With HSE06, we obtain for the sulfur-magnesium pair (S(O)–Mg(Si)) in alpha-quartz silica (charge -1, spin 1/2, about C1 symmetry, nucleus: Mg with 3 O at 1.83 to 1.89 Å and 1 S at 2.53 Å, part of the defect, 2.53 Å from the atom with the most spin) a quadrupole coupling eQVzz/h of ²⁵Mg of 27.1 MHz, a field-gradient asymmetry η of 0.42, a net spin on the atom (in its Voronoi cell) of -0.003 electrons, a net s spin on the atom (in its PAW sphere) of -0.001 electrons and a net p spin on the atom (in its PAW sphere) of -0.001 electrons. Calculations on the silicon-magnesium pair (Si(Ga)–Mg(Ga)) in beta-gallium oxide (charge +1, spin 1/2, on the Ga site with 4 O at a mean 1.84 Å and the Ga site with 6 O at a mean 2.00 Å, about C1 symmetry, nucleus: Mg with 6 O at 2.00 to 2.14 Å, part of the defect, 2.14 Å from the atom with the most spin) with r2SCAN on HSE06 geometries (remark: the sign means little, as η is near 1) yield a quadrupole coupling eQVzz/h of ²⁵Mg of 4.08 MHz. With r2SCAN on HSE06 geometries, we obtain for the gallium-boron pair (Ga(Mg)–B(Mg)) in rocksalt magnesium oxide (charge +1, spin 1/2, about Cs symmetry, nucleus: Mg with 6 O at 2.04 to 2.12 Å and 1 B at 2.53 Å, 2.53 Å from the atom with the most spin) (remark: this charge is never the stable one) a quadrupole coupling eQVzz/h of ²⁵Mg of -1.39 MHz and a net spin on the atom (in its Voronoi cell) of 0.006 electrons. With PBEsol on HSE06 geometries, we obtain for Ag on Zn's site next to Mg on Zn's site in wurtzite ZnO (P63mc) (charge +1, spin 1, about C1 symmetry, nucleus: Mg with 4 O at 1.93 to 1.96 Å, part of the defect, 3.35 Å from the atom with the most spin) a quadrupole coupling eQVzz/h of ²⁵Mg of -2.63 MHz and a net spin on the atom (in its Voronoi cell) of -0.001 electrons. With HSE06, we obtain for Mg on Al's site next to Y on Al's site in wurtzite AlN (P63mc) (charge +1, spin 1, about C1 symmetry, nucleus: Mg with 4 N at 1.96 to 2.11 Å, part of the defect, 2.1 Å from the atom with the most spin) a quadrupole coupling eQVzz/h of ²⁵Mg of -16.6 MHz, a field-gradient asymmetry η of 0.62, a net spin on the atom (in its Voronoi cell) of 0.034 electrons, a net s spin on the atom (in its PAW sphere) of -0.003 electrons, a net p spin on the atom (in its PAW sphere) of 0.011 electrons and a net d spin on the atom (in its PAW sphere) of 0.007 electrons. With HSE06, we obtain for the magnesium-boron pair (Mg(Si)–B(Si)) in 4H-silicon carbide (4H polytype, charge +1, spin 1, on the quasi-cubic site of Si and the quasi-cubic site of Si, about C1 symmetry, nucleus: Mg with 4 C at 2.15 to 2.29 Å, part of the defect, 2.15 Å from the atom with the most spin) (remark: the sign means little, as η is near 1) a quadrupole coupling eQVzz/h of ²⁵Mg of -3.85 MHz and a field-gradient asymmetry η of 0.97. With DD-PBE0 on HSE06 geometries, we obtain for the magnesium-fluorine pair (Mg(Ga)–F(N)) in wurtzite gallium nitride (P6_3mc, no. 186) (charge 0, spin 1/2, about C1 symmetry, nucleus: Mg with 1 F at 1.99 Å and 3 N at 2.01 to 2.02 Å, part of the defect, 3.32 Å from the atom with the most spin) (remark: this charge is never the stable one) a quadrupole coupling eQVzz/h of ²⁵Mg of 15.5 MHz and a net spin on the atom (in its Voronoi cell) of 0.030 electrons. Calculations on the zirconium-magnesium pair (Zr(Hf)–Mg(Hf)) in monoclinic hafnium oxide (P2_1/c, no. 14) (charge -1, spin 1/2, about C1 symmetry, nucleus: Mg with 6 O at 2.02 to 2.24 Å, part of the defect, 2.17 Å from the atom with the most spin) with DD-PBE0 on HSE06 geometries (remark: this charge is never the stable one) yield a quadrupole coupling eQVzz/h of ²⁵Mg of 4.62 MHz and a net spin on the atom (in its Voronoi cell) of -0.004 electrons. Calculations on the vacancy-magnesium pair (V(P)–Mg(In)) in zincblende indium phosphide (charge +1, spin 1/2, about C3v symmetry, nucleus: Mg with 3 P at 2.46 Å, part of the defect, 4.65 Å from the atom with the most spin) with PBEsol on HSE06 geometries (remark: this charge is never the stable one) yield a quadrupole coupling eQVzz/h of ²⁵Mg of 22.5 MHz and a net spin on the atom (in its Voronoi cell) of 0.050 electrons. With DD-PBE0 on HSE06 geometries, we obtain for the magnesium-fluorine pair (Mg(Ti)–F(O)) in tetragonal strontium titanate (charge 0, spin 1/2, on the O site with 4 Sr and 2 Ti at a mean 2.49 Å, about C1 symmetry, nucleus: Mg with 5 O at 1.99 to 2.04 Å and 1 F at 2.02 Å, part of the defect, 2.04 Å from the atom with the most spin) (remark: this charge is never the stable one; some of the distortion may be the host's own) a quadrupole coupling eQVzz/h of ²⁵Mg of 3.91 MHz and a net spin on the atom (in its Voronoi cell) of -0.004 electrons. With r2SCAN on HSE06 geometries, we obtain for a magnesium dopant on an aluminum site (Mg(Al)) in theta-alumina (charge +1, spin 1, on the Al site with 6 O at a mean 1.93 Å, about Cs symmetry, nucleus: Mg with 6 O at 1.94 to 2.12 Å, part of the defect, 2.11 Å from the atom with the most spin) a quadrupole coupling eQVzz/h of ²⁵Mg of -8.89 MHz and a net spin on the atom (in its Voronoi cell) of -0.007 electrons. Calculations on the magnesium-aluminum pair (Mg(Ti)–Al(Ti)) in rutile titanium dioxide (P4_2/mnm, no. 136) (charge 0, spin 1/2, about C1 symmetry, nucleus: Mg with 6 O at 1.99 to 2.29 Å, part of the defect, 2.98 Å from the atom with the most spin) with HSE06 (remark: a lower, rearranged state exists) yield a quadrupole coupling eQVzz/h of ²⁵Mg of 8.68 MHz, a field-gradient asymmetry η of 0.24, a net spin on the atom (in its Voronoi cell) of 0.006 electrons, a net p spin on the atom (in its PAW sphere) of 0.001 electrons and a net d spin on the atom (in its PAW sphere) of 0.001 electrons. With PBEsol on HSE06 geometries, we obtain for the nitrogen-magnesium pair (N(O)–Mg(In)) in cubic indium oxide (charge +2, spin 1, on the In site with 6 O at a mean 2.19 Å, about C1 symmetry, nucleus: Mg with 5 O at 1.99 to 2.16 Å and 1 N at 2.33 Å, part of the defect, 2.33 Å from the atom with the most spin) a quadrupole coupling eQVzz/h of ²⁵Mg of 17.8 MHz and a net spin on the atom (in its Voronoi cell) of 0.012 electrons.